Calculated properties

## SrHfN2 [P4/nmm]
SCAN+rVV10 results
volume: 16.4 Å³ per atom

## orthorhombic WTiGe₂Si₂ [F222]
r2SCAN results
electron-phonon coupling constant λ: 0.415
electrons' mean free path at 300 K: 6.120 nm